PbGeGa2F10 (C2, No. 5) by LDA (remark: doubtful: it includes the strain energy of another functional's geometry) → mixing enthalpy with respect to C2/c PbGaF5 and C2/c GeGaF5 9.863 meV/atom